DFT results

Ga + Re system (two neutral atoms in free space), lowest state found, φ defined by V(r) = (Z_1Z_2e²/4πε_0r)φ(r) | scalar-relativistic r2SCAN (remark: not checked against measurements) | Coulomb screening function at an internuclear distance of 0.35 Å 0.0844 | Coulomb screening function at an internuclear distance of 0.4 Å 0.0653 | Coulomb screening function at an internuclear distance of 0.45 Å 0.0516 | Coulomb screening function at an internuclear distance of 0.5 Å 0.0412 | Coulomb screening function at an internuclear distance of 0.6 Å 0.0261 | Coulomb screening function at an internuclear distance of 0.7 Å 0.0166
Li + Al system (two neutral atoms in free space), lowest state found, φ defined by V(r) = (Z_1Z_2e²/4πε_0r)φ(r) | scalar-relativistic r2SCAN (remark: not checked against measurements) | Coulomb screening function at an internuclear distance of 0.05 Å 0.721 | Coulomb screening function at an internuclear distance of 0.07 Å 0.648 | Coulomb screening function at an internuclear distance of 0.1 Å 0.556 | Coulomb screening function at an internuclear distance of 0.125 Å 0.491 | Coulomb screening function at an internuclear distance of 0.15 Å 0.434 | Coulomb screening function at an internuclear distance of 0.2 Å 0.346
In + Ba system (two neutral atoms in free space), lowest state found, φ defined by V(r) = (Z_1Z_2e²/4πε_0r)φ(r) | scalar-relativistic r2SCAN (remark: not checked against measurements) | Coulomb screening function at an internuclear distance of 0.35 Å 0.0869 | Coulomb screening function at an internuclear distance of 0.4 Å 0.0695 | Coulomb screening function at an internuclear distance of 0.45 Å 0.0562 | Coulomb screening function at an internuclear distance of 0.5 Å 0.0460 | Coulomb screening function at an internuclear distance of 0.6 Å 0.0307 | Coulomb screening function at an internuclear distance of 0.7 Å 0.0212
B + Ca system (two neutral atoms in free space), lowest state found, φ defined by V(r) = (Z_1Z_2e²/4πε_0r)φ(r) | scalar-relativistic r2SCAN (remark: not checked against measurements) | Coulomb screening function at an internuclear distance of 0.35 Å 0.171 | Coulomb screening function at an internuclear distance of 0.4 Å 0.140 | Coulomb screening function at an internuclear distance of 0.45 Å 0.118 | Coulomb screening function at an internuclear distance of 0.5 Å 0.101 | Coulomb screening function at an internuclear distance of 0.6 Å 0.0754 | Coulomb screening function at an internuclear distance of 0.7 Å 0.0545
an isolated pair of neutral O and In atoms, lowest electronic state found, the interaction energy over the bare nuclei's repulsion | scalar-relativistic r2SCAN (remark: not checked against measurements) | Coulomb screening function at an internuclear distance of 1.1 Å 0.00702 | Coulomb screening function at an internuclear distance of 1.2 Å 0.00433 | Coulomb screening function at an internuclear distance of 1.3 Å 0.00238 | Coulomb screening function at an internuclear distance of 1.4 Å 0.00100 | Coulomb screening function at an internuclear distance of 1.5 Å 6.31e-05 | Coulomb screening function at an internuclear distance of 1.6 Å -0.000553
an isolated pair of neutral Cd and Re atoms, lowest electronic state found, the interaction energy over the bare nuclei's repulsion | scalar-relativistic r2SCAN (remark: not checked against measurements; lacks spin-orbit coupling, which matters here) | Coulomb screening function at an internuclear distance of 1.1 Å 0.00362 | Coulomb screening function at an internuclear distance of 1.2 Å 0.00258 | Coulomb screening function at an internuclear distance of 1.3 Å 0.00185 | Coulomb screening function at an internuclear distance of 1.4 Å 0.00134 | Coulomb screening function at an internuclear distance of 1.5 Å 0.000970 | Coulomb screening function at an internuclear distance of 1.6 Å 0.000698
Fe + Hf system (two neutral atoms in free space), lowest state found, φ defined by V(r) = (Z_1Z_2e²/4πε_0r)φ(r) | scalar-relativistic r2SCAN (remark: not checked against measurements; lacks spin-orbit coupling, which matters here) | Coulomb screening function at an internuclear distance of 1.6 Å -6.28e-07 | Coulomb screening function at an internuclear distance of 1.8 Å -0.000147
Br + Au system (two neutral atoms in free space), lowest state found, φ defined by V(r) = (Z_1Z_2e²/4πε_0r)φ(r) | scalar-relativistic r2SCAN (remark: not checked against measurements) | Coulomb screening function at an internuclear distance of 1.4 Å 0.00119 | Coulomb screening function at an internuclear distance of 1.5 Å 0.000761 | Coulomb screening function at an internuclear distance of 1.6 Å 0.000459 | Coulomb screening function at an internuclear distance of 1.8 Å 9.38e-05 | Coulomb screening function at an internuclear distance of 2 Å -7.96e-05 | Coulomb screening function at an internuclear distance of 2.2 Å -0.000152
Te + Ba system (two neutral atoms in free space), lowest state found, φ defined by V(r) = (Z_1Z_2e²/4πε_0r)φ(r) | scalar-relativistic r2SCAN (remark: not checked against measurements) | Coulomb screening function at an internuclear distance of 1.4 Å 0.00263 | Coulomb screening function at an internuclear distance of 1.5 Å 0.00199 | Coulomb screening function at an internuclear distance of 1.6 Å 0.00149 | Coulomb screening function at an internuclear distance of 1.8 Å 0.000805 | Coulomb screening function at an internuclear distance of 2 Å 0.000364 | Coulomb screening function at an internuclear distance of 2.2 Å 7.21e-05
an isolated pair of neutral Cs and Ir atoms, lowest electronic state found, the interaction energy over the bare nuclei's repulsion | scalar-relativistic r2SCAN (remark: not checked against measurements; lacks spin-orbit coupling, which matters here) | Coulomb screening function at an internuclear distance of 2 Å 2.11e-05 | Coulomb screening function at an internuclear distance of 2.2 Å -4.13e-05 | Coulomb screening function at an internuclear distance of 2.4 Å -7.52e-05
Mn + Mo system (two neutral atoms in free space), lowest state found, φ defined by V(r) = (Z_1Z_2e²/4πε_0r)φ(r) | scalar-relativistic r2SCAN (remark: not checked against measurements) | Coulomb screening function at an internuclear distance of 0.25 Å 0.177 | Coulomb screening function at an internuclear distance of 0.3 Å 0.139 | Coulomb screening function at an internuclear distance of 0.35 Å 0.108 | Coulomb screening function at an internuclear distance of 0.4 Å 0.0861 | Coulomb screening function at an internuclear distance of 0.45 Å 0.0694 | Coulomb screening function at an internuclear distance of 0.5 Å 0.0564
an isolated pair of neutral Ar and Se atoms, lowest electronic state found, the interaction energy over the bare nuclei's repulsion | scalar-relativistic r2SCAN (remark: not checked against measurements) | Coulomb screening function at an internuclear distance of 1.8 Å 0.000852 | Coulomb screening function at an internuclear distance of 2 Å 0.000500 | Coulomb screening function at an internuclear distance of 2.2 Å 0.000377 | Coulomb screening function at an internuclear distance of 2.4 Å 0.000274 | Coulomb screening function at an internuclear distance of 2.6 Å 0.000145 | Coulomb screening function at an internuclear distance of 2.8 Å 7.23e-05